Computed values

Compound, Symmetry, Theory, 450 nm reflectance [%], 550 nm reflectance [%], 633 nm reflectance [%], 650 nm reflectance [%]
Au5In, C2/m, r2SCAN, 56, 67, 75, 77